platinum indium telluride (Pt8In2Te) (space group P4/mmm, tetragonal) / MACE-MPA-0 (machine-learned potential) / shear modulus (Hill average) 42.80 GPa / Young's modulus (Hill average) 118.2 GPa / elastic constant C11 208.9 GPa / elastic constant C12 146.4 GPa / elastic constant C13 145.0 GPa / elastic constant C33 201.5 GPa
tantalum pentoxide (space group Pbam, orthorhombic) / DFT (PBEsol) / calculated band gap 3.03 eV; vs experiment: Ta2O5 (phase not stated): band gap = 4.0 eV (approximate)
W-Mo compound W3Mo5 (space group Cmm2, orthorhombic), +3.6% uniaxial strain parallel to [100] / DFT (PBEsol) / density of states within about 0.2 eV of the Fermi level 0.630 states/eV per atom / energy relative to the unstrained cell 22.47 meV/atom / uniaxial stress, positive in tension 13.14 GPa
gallium aluminum nitride (Ga5AlN6) (space group P3m1, trigonal), -2.4% biaxial strain parallel to (0001) / HSE06@PBE / calculated band gap 3.58 eV
2H-silicon carbide (space group P63mc, hexagonal), initialized in the wurtzite phase / DFT (PBE) / energy relative to the P63mc (form 1) structure 3.53 meV/atom
indium aluminum phosphide (InAlP2) (space group P3m1, trigonal), -1% biaxial strain parallel to (11-20) / DFT (PBEsol) / static dielectric constant 11.7
Y-Cu-Al compound YCuAl (space group P-62m, hexagonal) / LAK / calculated band gap 0.00 eV
GeS4Si (space group I-4, tetragonal), +2.4% uniaxial strain parallel to [110] / RPBE / energy relative to the unstrained cell 0.723 meV/atom / uniaxial stress, positive in tension 0.547 GPa
SSe3SnZr (space group P3m1, trigonal), -1.2% biaxial strain parallel to (0001) / r2SCAN+D3(BJ) / electron effective mass 0.43 electron masses
potassium iron oxide (K2Fe3O4) (space group C2/c, monoclinic) / PBE+U / largest spin moment on one atom 3.700 μB
gallium scandium indium nitride (Ga2ScIn3N6) (space group C2, monoclinic) / rSCAN / hole mass (harmonic mean over directions) 0.618 m_e
rubidium chloride (space group Pm-3m, cubic), +3.6% uniaxial strain parallel to [110] / HSE06@PBE / calculated band gap 6.32 eV; vs experiment: unstrained RbCl (Fm-3m): band gap = 8.3 eV